DFT results

Q: What does r2SCAN+rVV10 give for triclinic GdIn15Ge8Te48 in #1?
A: The V/N is 32.2 Å3/atom.

Q: What does r2SCAN give for rhombohedral KHf2V3O12 in #167?
A: The density is 4.08 g cm⁻³, the energy relative to competing phases is -28 meV atom⁻¹ and the cohesive energy is 6.42 eV per atom.

Q: What does r2SCAN+D4 give for the (100) surface plane of monoclinic Bi2CdZnO4Cl2 in #6?
A: The surface energy γ is 0.38 J/m2.

Q: What does r2SCAN give for MgRu16Zn2Si in C2/m?
A: The formation energy per atom is -0.01 eV per atom.